First-principles data

amorphous GeSe2 network, one H2O molecule; rev-vdW-DF2 on r²SCAN+rVV10 geometries (remark: not checked against measurements; a learned potential made the glass; in some cells a lower path may be missing, or the top is approximate, as no saddle converged, or one of the path's saddles is unconfirmed, so the barrier may be too low); barrier to permeation (highest point of the easiest path through the glass, relative to the free gas, median over 5 cells): 0.05 eV; barrier to diffusion (highest point of the easiest path through the glass, relative to the lowest site, median over 5 cells): 0.52 eV